crystal; symmetry; system; method; longitudinal sound velocity v_l (polycrystalline) [km/s]; isotropic aggregate V_S [km/s]; Debye temperature from elastic constants [K]; experiment
B2 TaMo; -; -; DFT (PBEsol); 5.098; 2.504; 329.9; -
GeC; R-3m, #166; uniaxial strain ε = -1.2% along [0001]; DFT (PBEsol); 7.801; 4.838; 691.3; -
ZrV3 intermetallic; Fm-3m, #225; -; DFT (PBEsol); 5.302; 1.951; 267.4; -
ZnTe (zinc telluride); F-43m, #216; (001) plane strained biaxially by -0.5%; DFT (PBEsol); 3.844; 2.047; 224.8; unstrained ZnTe (F-43m): longitudinal speed of sound 3.8 km/s (298 K), Debye temperature 219.3 K (calorimetric, extrapolated to 0 K)
rock-salt BaSe; Fm-3m, #225; -; PET-OMAD-S (machine-learned potential); 3.617; 2.012; 203.3; -
Be2ZnCu3 intermetallic; P-3m1, #164; -; DFT (PBEsol); 5.604; 2.849; 433.5; -
rock-salt ScSb; -; -; MACE-MPA-0 (machine-learned potential); 4.704; 2.732; 306.3; -
antiperovskite Ti3AlC; -; -; PET-OMAD-S (machine-learned potential); 7.965; 4.636; 632.5; -